{"compound": "wurtzite aluminum nitride", "system": "H interstitial paired with Y replacing Al (H_i–Y_Al), q = -1", "method": "r²SCAN", "remark": "such values missed their lab check", "initial-state N 1s core-level binding energy shift relative to the pristine crystal for an atom 4.1 Å from the defect center [eV]": -0.64}